{"compound": "Cl⁻ formation from gaseous CoCl2 by electron-induced ion-pair dissociation, leaving CoCl⁺", "method": "PBE0-D3(BJ)//ωB97X-D3(BJ)", "remark": "not checked against measurements", "thermochemical threshold at 0 K [eV]": 9.32}
{"compound": "gas-phase dissociative ionization e⁻ + Nb(NMe2)2 → Nb(NMe2) + NMe2⁺ + 2 e⁻", "method": "B2GP-PLYP-D3(BJ)//ωB97X-D3(BJ)", "remark": "not checked against measurements; a ground state's spin is unsure; the ion is taken intact, though it has a lower isomer", "thermochemical threshold at 0 K [eV]": 12.51}
{"compound": "H⁻ formation from gaseous GeH(OH) by electron-induced ion-pair dissociation, leaving Ge(OH)⁺", "method": "CCSD(T)//ωB97X-D3(BJ)", "remark": "not checked against measurements", "thermochemical threshold at 0 K [eV]": 9.03}
{"compound": "gas-phase dissociative electron attachment e⁻ + AlBr3(NHMe2) → AlBr2(NHMe2)⁻ + Br", "method": "B2GP-PLYP-D3(BJ)//ωB97X-D3(BJ)", "remark": "not checked against measurements", "thermochemical threshold at 0 K [eV]": 3.16}